DFT results

F penetration into Mo(100) (starting at the energetically preferred surface site and ending at the preferred site in the first 2.15 Å below the surface, 1.3 F atoms/nm²) was studied in r2SCAN+rVV10 on rescaled rev-vdW-DF2 geometries (remark: not checked against measurements), where its overall activation energy (no ZPE) equals 5.75 eV. An O atom (bonded to 1 In, 1 Ga and 2 Zn at 1.85 to 2.25 Å) in amorphous InGaZnO4 (cooled at 3 K/ps) (defect-free, quenched sample 6) was studied in LAK on r2SCAN geometries (remark: such values missed their lab check; a learned potential made the glass), where its ¹⁷O QCC (C_Q) equals 2.36 MHz. co-substituted orthorhombic HfO₂ (space group Pbcn, No. 60) with 3.12% Sc occupancy of the cation sites and 1.56% H occupancy of the anion sites (zero pressure, one Hf₃₁ScO₆₃H SQS) was studied in r2SCAN+rVV10, where its effective number of nearest neighbors of H equals 2.9 and its average first-shell bond length of H equals 2.173 Å. an extra Hf atom in amorphous TaB2 (relaxed from the largest voids, mean over sites) was studied in r2SCAN (remark: a learned potential made the glass), where its Bader effective charge of Hf at the easiest hop's saddle, positive for electron loss equals 1.52 e, its VB(Hf) at the TS of the lowest-Ea hop equals 12.8 Å3, its magnetic moment of Hf at the saddle point of the jump with the lowest migration barrier equals 0 μB and its d_min(Hf–X), X = any atom, at the lowest-energy-barrier saddle point equals 2.23 Å. Within r2SCAN, the nitrogen-carbon pair (N_{O}–C_{N}) in Si₂N₂O [Cmc2₁] (charge +2, C1 symmetry, local vibrational mode: the 2nd highest of 2, mainly a stretch of Si-N, in a phonon gap) (remark: its lab check passed, but had no case like this; may lie within the host's longitudinal optical band) is found to have a harmonic ¹⁴N → ¹⁵N isotope shift for the defect N atom of -12.9 cm⁻¹, a Δω_harm (¹²C→¹³C at defect C) of -1.7 cm⁻¹ and an isotopic shift Δν in the harmonic approximation (³⁰Si relative to ²⁸Si at a site 1.77 Å from the N of the defect) of -5.9 cm⁻¹. Within harmonic transition-state theory on RPBE//rev-vdW-DF2, the reaction SiHCl3* → SiHCl2* + Cl* on Si-terminated Mo3Si(110) precovered with 14.8 F per nm² (1.35 nm² cell) (remark: the layer has a lower arrangement that the search missed; the barrier may be too high, as the path starts above the reactants' lowest state; the surface itself rearranges; counts from the reactant's rearranged layer; the top may be too high, as its layer is in a higher form than the reactant's; may include a further rebuilding of the surface; a lower path may have been missed) is found to have a log10 of the reactive sticking coefficient at 300 °C, neglecting site blocking by the layer of -50.4. The tungsten-aluminum pair (W_{Hf}–Al_{Zr}) in ordered Hf₀.₅Zr₀.₅O₂ [Pc] (polar orthorhombic phase, Hf and Zr in alternate (001) planes, charge -1, spin 1, about C1 symmetry, nucleus: Zr with 7 O at 2.04 to 2.28 Å, 3.46 Å from the atom with the most spin) was studied in PBEsol on HSE06 geometries, where its net spin within the atom's Voronoi cell equals 0.010 electrons. Within HSE06 (relaxed in HSE06), a-In-Ga-Sn-O (In:Ga:Sn = 4:1:1) containing an H_i defect (mean over samples) (remark: a learned potential made the glass; not checked against measurements; the RPA puts such levels lower in energy; some of its traps are shallow in r2SCAN, and may ionise in a larger cell) is found to have a (+1/-1) charge transition level below the conduction band minimum, between the most stable site of each charge state of -0.78 eV. Within LAK on r2SCAN geometries, an In atom (bonded to 5 O and 1 H; to 6 O without the defect; 2.29 Å from the defect) at an O vacancy holding two H (charge +2; as one H on metal and a hydroxyl; the missing O was bonded to 2 In and 2 Ga; nearest metals Ga at 1.7 Å, In at 2.3 Å, In at 2.4 Å, Ga at 2.6 Å and In at 3.5 Å) in amorphous indium gallium zinc oxide with an atomic ratio of In:Ga:Zn = 3:2:1 (remark: such values missed their lab check, which had only other elements; a learned potential made the glass) is found to have a ¹¹⁵In NMR quadrupolar coupling parameter C_Q of 292 MHz. Within r2SCAN, CdTe (space group F-43m) doped with 2.3×10²⁰ cm⁻³ P occupying 1.56% of the Te sublattice (periodic impurity array (q = 0), undoped r2SCAN+rVV10 latt. params., w/o SOC) (remark: not checked against measurements) is found to have a calculated band gap of the pristine host of 1.208 eV. Tungsten diffusion by exchange with a vacancy in RuSi [Pm-3m] (substitutional on the Si site, paired with V_Si) was studied in r2SCAN, where its QTAIM charge of W in the ground-state configuration equals 1.06 e, its m_W, lowest-energy state equals 0 μB, its defect-induced volume change upon relaxation, lowest-energy state equals 0.9 Å3, its d_min(W-Ru) in the lowest-energy configuration equals 2.54 Å and its d_min(W-Si) in the lowest-energy configuration equals 2.91 Å. Within HSE06, cadmium substituting for carbon (Cd_{C}) in Si₂CN₄ [Aea2] (remark: a charge may not be stable; a further charge may be stable; the carriers may be the host's own) is found to have a most positive stable charge of 4 e. Within r2SCAN ΔSCF on r2SCAN+rVV10 geometries, a surface O atom (bonded to 3 Al, and to Ti of the adsorbate; 0.1 Å below the adsorbate-free surface's top heavy atom; one of 3 alike) beside intact adsorbed Ti(OMe)4 on pristine α-Al₂O₃(0001) (coverage = 0.73/nm2) (remark: its lab check passed, but had no case like this) is found to have a BE(O 1s) relative to E_vac of the surface prior to adsorption (single-line experimental calibration) of 535.84 eV, a binding energy offset of the oxygen 1s photoemission peak from the substrate's own peak of 0.50 eV, an initial-state term of ΔEB(O 1s) relative to the substrate line of 0.56 eV and a relaxation contribution to the O 1s chemical shift with respect to the substrate peak of -0.06 eV. Within transition-state theory on HSE06-D3(BJ)//r2SCAN+rVV10 with a ωB97M-V cluster correction, the reaction O-Hf(OiPr)3* → O-Hf(OH)(OiPr)2* + MeCH=CH2 (alkene elimination; following O-H* + Hf(OiPr)4 → O-Hf(OiPr)3* + iPrOH; the grafted Hf is bonded to one O and one OH of the surface) on OH-terminated α-cristobalite SiO₂(101) with 4.9 OH nm⁻² as single silanols (1.63 nm² supercell) (remark: not checked against measurements) is found to have a log10 of the barrier-crossing rate constant (k in s⁻¹) at 100 °C of -10.4, a log10 of the barrier-crossing rate constant (k in s⁻¹) at 200 °C of -5.6, a log10 of the barrier-crossing rate constant (k in s⁻¹) at 300 °C of -2.4 and a log10 of the barrier-crossing rate constant (k in s⁻¹) at 400 °C of -0.1. A surface Zn atom (bonded to 3 O; 1.5 Å below the adsorbate-free surface's top heavy atom) beside reacted AlMe3 (split into C2H6Al (on O) and CH3 (on Zn)) on (0001)-oriented wurtzite-phase ZnO, surface-hydroxylated to 5.6 bridging OH groups/nm² (coverage = 0.92/nm2) was studied in r2SCAN+rVV10 (remark: the slab has an unscreened polarization field; other products may be lower), where its smallest bonded Zn–O distance equals 1.91 Å and its distance from Zn to its farthest bonded O neighbor equals 1.93 Å. Sn(NMe2)4 adsorbed on hydroxylated monoclinic HfO2(001), with 7.6 bridging OH per nm² (molecular adsorbate, areal density 0.95 nm⁻²) was studied in ωB97M-V//r2SCAN+rVV10 (remark: not checked against measurements; at best metastable, as a reacted form is lower in r2SCAN+rVV10), where its E_ads (negative for stable adsorption) equals -2.09 eV. A potassium interstitial (Kᵢ) in galena (PbS) was studied in HSE06 + a hydrogenic model with r2SCAN's band mass (remark: a lower state may be missing; spin-orbit coupling matters here, and is left out; this method missed its lab check), where its E(+/0) - E_VBM equals 0.80 eV and its E_CBM - E(+/0) equals 0.00 eV. Within r2SCAN, a Ga atom (neighbours O at 1.83, 1.93, 1.95, 1.95 and 2.12 Å; nearest metal Zn at 3.12 Å) in gallium zinc oxide (amorphous, 1 Ga per 1 Zn) (pristine, quenched model 3) (remark: not checked against measurements; a learned potential made the glass) is found to have an initial-state Ga 1s core-level shift (CLS) from the mean Ga binding energy in the defect-free film of -0.15 eV. Within HSE06 on r2SCAN geometries, an O atom (bonded to 1 Ga and 2 Zn; to 2 Ga and 1 Zn without the defect; 3.77 Å from the defect) at interstitial H (charge -1; as a hydroxyl; nearest metals Zn at 2.2 Å, Zn at 2.4 Å, Zn at 2.5 Å, Zn at 2.6 Å and Zn at 2.7 Å) in gallium zinc oxide (amorphous, 1 Ga per 2 Zn) (remark: such values missed their lab check; a learned potential made the glass; metals trap two of the electrons, and in HSE06 such forms are almost never as stable as charge +1; includes a lasting rearrangement of the glass; the sign means little, as η is near 1) is found to have a ¹⁷O QCC (C_Q) of -4.85 MHz. Within rev-vdW-DF2, Ni(CO)₄* → Ni(CO)₃* + CO* on NiSi₂(111) with Si termination and a CH₃ precoverage of 5.2 per nm² (surface cell area 1.15 nm²) (remark: this method missed its lab check on clean surfaces' barriers; it binds differently on the clean surface) is found to have an ETS(covered) − ETS(clean), both relative to the gas phase of 0.13 eV. Within PBEsol, randomly distributed substitutional Mg on Ru sites in Ru [P6₃/mmc] (concentration of 12.0 per 100 host sites) is found to have a r.m.s. atomic displacement √⟨u²⟩ relative to the lattice sites of 0.06 Å and a largest principal lattice strain in any cell vs. the perfect crystal at the same volume (±2 points) of 0.7 %. Within r2SCAN, an O vacancy with added F near the interface of orthorhombic Hf₀.₅Zr₀.₅O₂(100) on amorphous Al₂O₃ (at a depth of 0.0 Å in amorphous Al₂O₃ from interface 1) (remark: one site in one model; one charge is only metastable; the glass itself may hold the carrier; the same calculation in HSE06 missed its lab check) is found to have a Fermi energy, from the orthorhombic Hf₀.₅Zr₀.₅O₂ VBM, at which charge states +1 and 0 are equally stable of 4.46 eV, a Fermi energy, from the orthorhombic Hf₀.₅Zr₀.₅O₂ VBM, at which charge states +1 and -1 are equally stable of 4.47 eV and a Fermi energy, from the orthorhombic Hf₀.₅Zr₀.₅O₂ VBM, at which charge states 0 and -1 are equally stable of 4.49 eV. Ga on Zr's site next to N on O's site in monoclinic ZrO2 [P21/c] (in its lowest form at each charge) was studied in HSE06 (remark: not checked against measurements), where its shift of the defect formation energy on -1.5% hydrostatic volume change, q = +2, Fermi level pinned at the valence band maximum equals 39 meV, its shift of the defect formation energy on +1.5% hydrostatic volume change, q = +2, Fermi level pinned at the valence band maximum equals -59 meV, its ΔE_form (-2% biaxial strain, (001) plane, q = +2, EF at VBM) equals 46 meV, its ΔE_form (+2% biaxial strain, (001) plane, q = +2, EF at VBM) equals -228 meV, its formation energy change ΔE_form at the VBM for defect charge +2 (uniaxial stress ∥ [100], -1% strain) equals 44 meV and its formation energy change ΔE_form at the VBM for defect charge +2 (uniaxial stress ∥ [100], +1% strain) equals -53 meV. An O atom (bonded to 4 Ga at 1.96 to 2.15 Å) in amorphous Ga-Zn oxide (Ga:Zn = 5:1) (defect-free, quenched sample 3) was studied in r2SCAN with semicore states (remark: such values missed their lab check; a learned potential made the glass), where its ¹⁷O QCC (C_Q) equals 1.87 MHz.